DFT results

Hf5TaC6 (space group C2/m) | r2SCAN | volume per atom: 12.2 A^3/atom
V12Ni (space group R-3m) | revTPSS | volume per atom: 13.2 A^3/atom